## AlNiHf (P-62m)
r2SCAN+rVV10, for its lowest face results
surface formation energy per unit area: 2.33 J/m2
WF: 4.40 eV